Calculated properties

crystal & case & method & remark & E_ads of the molecule (negative = bound) [eV] \\
\hline
amorphous HfO2 with 6.7 OH per nm² & HfI4 adsorbed on a full inhibitor layer of butylphosphonic acid (bound by BuPO3H2 + OH* → PC4H10O3* + H2O; 3.3 per nm²), 1.19 nm² cell & r2SCAN+rVV10 & not checked against measurements; one patch of a glass that a learned potential made & -0.61 \\
bare tungsten(110) & bis(cyclopentadienyl)dihydridomolybdenum adsorbed on a full inhibitor layer of aniline (bound by aniline → C6H6N* + ½ H2; 2.0 per nm²), less one molecule per cell,, supercell area of 1.48 nm² & optB88-vdW//r2SCAN+rVV10 & not checked against measurements & -3.91 \\
Cl-passivated Si(100)-2×1 with each dimer atom bonded to one Cl & HfCl4 adsorbed, supercell area of 1.18 nm² & rev-vdW-DF2//r2SCAN+rVV10 & not checked against measurements & -0.29 \\
amorphous Si₃N₄ with 4.3×10¹⁴ cm⁻² NH₂ and 4.3×10¹⁴ cm⁻² NH & (1-ethyl-1,4-cyclohexadiene)(ethylbenzene)ruthenium adsorbed on a full inhibitor layer of acetic acid (bound by AcOH + NH2* → C2H3O2* + NH3; 4.3 per nm²), less one molecule per cell,, supercell area of 1.16 nm² & r2SCAN+rVV10 & not checked against measurements; crowded by its periodic images; one patch of a glass that a learned potential made; the slab has a lower form & -1.02 \\
Ru(0001) surface covered by a quarter monolayer of oxygen on hcp sites in a (2×2) pattern & MoOCl4 adsorbed, supercell area of 1.01 nm² & r2SCAN+rVV10 & not checked against measurements & -3.51 \\
bare Mo(110) & bis(ethylcyclopentadienyl)ruthenium adsorbed on a full inhibitor layer of acetylacetone (enol) (bound by Hacac → C5H7O2* + ½ H2; 3.3 per nm²), 1.54 nm² cell & optB88-vdW//r2SCAN+rVV10 & not checked against measurements & -0.81 \\
amorphous SiO₂ with 4.1 OH/nm² & tricarbonyl(1,3-cyclohexadiene)ruthenium adsorbed on a full inhibitor layer of acetic acid (bound by AcOH + OH* → C2H3O2* + H2O; 3.4 per nm²), supercell area of 1.45 nm² & r2SCAN+rVV10 & not checked against measurements; one patch of a glass that a learned potential made; the slab has a lower form & -0.73 \\
bare (001) face of TiSi₂ in the C54 structure (Strukturbericht notation) & RuO4 adsorbed, supercell area of 1.57 nm² & rev-vdW-DF2//r2SCAN+rVV10 & not checked against measurements; includes a rearrangement of the surface; the adsorbed molecule has a nearly broken bond; the slab has a lower form & -6.62 \\
clean TiN (100) facet & ethanethiol adsorbed, supercell area of 1.16 nm² & r2SCAN+rVV10 & not checked against measurements & -0.85 \\
amorphous Al₂O₃ with 7.2 OH/nm² & bis(cyclopentadienyl)dimethylhafnium adsorbed, supercell area of 1.11 nm² & optB88-vdW//r2SCAN+rVV10 & not checked against measurements; includes a surface proton's move; one patch of a glass that a learned potential made; the slab has a lower form & -1.11 \\
amorphous TiO₂ with 4.1 OH/nm² & aniline adsorbed, supercell area of 1.46 nm² & optB88-vdW//r2SCAN+rVV10 & not checked against measurements; one patch of a glass that a learned potential made & -1.36 \\
amorphous WO3 with 4.1 OH per nm² (a model of tungsten's native oxide) & MoOCl4 adsorbed, 1.46 nm² cell & ωB97M-V//r2SCAN+rVV10 & not checked against measurements; one patch of a glass that a learned potential made & -1.04 \\